DFT results

Compound, Symmetry, System, Theory, Remark, Result, measured
La2CoRhO6, R-3, "(11-20) surface, 5.6 Å film", HISS, -, highest spin moment of any atom 1.845 μ_B, -
CsCl-type MnPd, -, -, PBEsol, -, DOS near EF (about ±0.4 eV) 0.644 states/eV per atom; highest spin moment of any atom 3.845 μ_B, "MnPd (P4/mmm): ordered moment = 4.4 μB (for Mn, neutron diffraction)"
B2 C2 Ca1, "I4/mcm, #140", "In_Ca, 1 out of 8", LDA, doubtful: it includes the strain energy of another functional's geometry, substitution energy 4.58 eV, -
Sc2NO, C2/c, "(001) surface, 11.1 Å film", WC, -, E_vac − EF 1.29 eV, -
Al3 O2 Sc9, "P-3m1, #164", "Zn_Al (site 1 of 2), 1 out of 6", r²SCAN, -, substitution energy 0.36 eV, -
Nb2 O5, "Pbam, #55", -, r²SCAN, -, volumetric mass density 3.678 g/cm³; average nearest-neighbor distance ⟨dNN⟩ 1.848 angstrom; a 5.564 angstrom; b 12.18 angstrom; cell length c 3.544 angstrom; average distance d_avg from Nb to the 5 nearest atoms 1.928 angstrom, Nb2 O5 (phase not stated): density = 4.55 g/cm³
Ge1 Mn1 Sc1, "P4/nmm, #129", "(100) slab, thickness t = 9.5 Å", LDA, -, magnetic moment per atom 0.64 μ_B/atom, -
Ba1 O8 Ru1 V2, "P-3m1, #164", -, PBEsol, -, formation energy per atom -2.23 eV atom⁻¹, -
Ca2Pb, Pnma, "neutral Ca vacancy (4-fold site), 24-atom cell, Pb-rich", r²SCAN, doubtful: it includes the strain energy of another functional's geometry, formation energy 0.60 eV, -
Ag1 Al2 Co1 Cu1, "Cmcm, #63", -, PBEsol+DMFT, -, calculated energy band gap 0.00 eV, -
Ba1 Mg1 O8 S2, "R-3, #148", -, PBEsol, -, formation energy per atom -2.23 eV atom⁻¹, -
Cu3 Ni7, "C2/m, #12", "(110) slab, thickness t = 10.1 Å", HSEsol, -, magnetic moment per atom 0.59 μ_B/atom, -
Bi1 Ir1 O4, "P21/c, #14", "(001) slab, thickness t = 11.0 Å", vdW-DF-cx, -, calculated energy band gap 0.00 eV, -
C3 Nb5 W1, "P3m1, #156", "Ta_W, 1 out of 4", r2SCAN+SOC, -, DOS near EF (about ±0.4 eV) 0.386 states/eV per atom, -
Al2 Bi1 La1 O6, "R32, #155", "Sn_Bi, 1 out of 4", PBEsol, -, net spin magnetisation per cell 0.975 μ_B; highest spin moment of any atom 0.302 μ_B, -
Cs1 Te1, "Pbam, #55", "Ba_Cs, x_Ba = 25%", r²SCAN, -, a 6.274 angstrom; b 11.84 angstrom; cell length c 4.787 angstrom; average distance from the dopant site to its 11 nearest neighbors 3.929 angstrom; volume change per atom -3.987 %, -
BaCo2O3, P2/m, -, BEEF-vdW, -, magnetic moment per atom 0.52 μ_B/atom, -
Cr1 Hf4 N5, "R-3m, #166", -, PBEsol, -, DOS near EF (about ±0.4 eV) 0.298 states/eV per atom; spin polarization P close to the Fermi level -12.04 %; highest spin moment of any atom 1.794 μ_B, -
Al7 Cu1, "Cm, #8", "In_Al (next to 8 Al and 4 Cu), 1 out of 42", r²SCAN, -, DOS near EF (about ±0.4 eV) 0.336 states/eV per atom, -
LaYIn6, P4/mmm, "Tl substituting for In (next to 8 In, 2 La and 2 Y), 1 in 24", r²SCAN, -, substitution energy 0.29 eV, -
Cu2 Ge1 S3, "Imm2, #44", "(100) slab, thickness t = 7.5 Å", r²SCAN, -, surface energy σ 0.40 J/m2, -
Nb8Fe2PdSb4, C2, "Ti substituting for Nb, 1 in 16", optB88-vdW, -, DOS near EF (about ±0.4 eV) 0.768 states/eV per atom, -
Cu1 V3, "Cmmm, #65", -, rMS-RPBEl, -, calculated energy band gap 0.00 eV, -
Al6 Co3 Cu2 Ni1, "Pm, #6", -, r²SCAN, -, formation energy per atom -0.47 eV atom⁻¹, -
Ni2 Se3, "R-3c, #167", "(0001) slab, thickness t = 5.2 Å", HSE06, "doubtful: the cells may be in different spin or electronic states, so their differences needn't come from the stated change", DOS near EF (about ±0.4 eV) 0.302 states/eV per atom; spin polarization P close to the Fermi level 13.50 %; highest spin moment of any atom 1.168 μ_B, -
ordered Hg0.5Zn0.5S0.5Se0.5, "Cm, #8", -, N12, -, average electron effective mass 0.06 m_0, -
Sc3Pt2, P-3m1, "(10-10) surface, 15.7 Å film", PBEsol, -, DOS near EF (about ±0.2 eV) 0.778 states/eV per atom, -
AgGaP2SeS5, P1, -, r2SCAN+D3(BJ), -, calculated energy band gap 1.31 eV, -
F2 Fr2 H2 Ni1, "Fmmm, #69", -, HSE06, -, calculated energy band gap 3.57 eV, -
ordered Mg0.5Hg0.5Te, "Pmn21, #31", -, r²SCAN, -, volume per atom 34.6 Å^3/atom, -
MnWO4, Cmcm, "neutral O vacancy (3-fold site), 36-atom cell", HSEsol, not the ground state, calculated largest spacing between adjacent energy levels near the Fermi level 2.792 eV; calculated gap between the highest occupied and lowest unoccupied levels 2.792 eV; net spin magnetisation per cell 30 μ_B; highest spin moment of any atom 4.402 μ_B, -
Mg1 N2 Ti1, "Pnma, #62", -, HSE06, -, volume per atom 11.3 Å^3/atom, -